| Compound | Space group | Theory | Result |
|---|---|---|---|
| Sr9Ni7O21 | P1, triclinic | r2SCAN+U | closest Ni–O contact distance 1.81 Å; closest Sr–O contact distance 2.38 Å |
| Zr5InSb3 | P6_3/mcm, hexagonal | DFT-r2SCAN | closest Zr–In contact distance 2.89 Å; closest Zr–Sb contact distance 2.93 Å; shortest Zr–Zr distance 2.95 Å |
| PO2 | P21/m | r2SCAN+rVV10 | closest P–O contact distance 1.50 Å |
| AuGe3Te4 | Amm2 | r2SCAN+rVV10 | closest Ge–Te contact distance 2.84 Å; closest Au–Te contact distance 2.88 Å |
| Pd6Cu2Zn | C2/m, monoclinic | DFT-r2SCAN | closest Pd–Zn contact distance 2.58 Å; closest Pd–Cu contact distance 2.62 Å |
| BiTeI | P63mc | r2SCAN+rVV10 | closest Bi–Te contact distance 3.04 Å; closest Bi–I contact distance 3.28 Å |
| LaMg2In | P4/mmm, tetragonal | DFT-r2SCAN | closest La–In contact distance 3.33 Å; shortest Mg–Mg distance 3.33 Å |
| Y16Mg3Ni4Al | R3m, rhombohedral | DFT-r2SCAN | closest Y–Ni contact distance 2.80 Å; shortest Mg–Mg distance 3.01 Å; closest Mg–Al contact distance 3.03 Å; closest Y–Al contact distance 3.21 Å; closest Y–Mg contact distance 3.34 Å |
| Pd3Bi2As | Cmc21 | DFT-r2SCAN | closest Pd–As contact distance 2.52 Å; closest Pd–Bi contact distance 2.79 Å |
| C13H17NO3S3 | P-1, triclinic | r2SCAN+rVV10 | closest H–O contact distance 0.98 Å; closest H–N contact distance 1.02 Å; closest C–H contact distance 1.08 Å; shortest C–C distance 1.38 Å; closest O–S contact distance 1.44 Å; closest C–S contact distance 1.76 Å |
| Pd2AuIn2 | Cmc21 | DFT-r2SCAN | closest Pd–In contact distance 2.75 Å; closest Au–In contact distance 2.78 Å |
| La4IrGe3 | Pmm2, orthorhombic | DFT-r2SCAN | closest Ir–Ge contact distance 2.63 Å; shortest Ge–Ge distance 2.69 Å; closest La–Ir contact distance 3.04 Å; closest La–Ge contact distance 3.15 Å |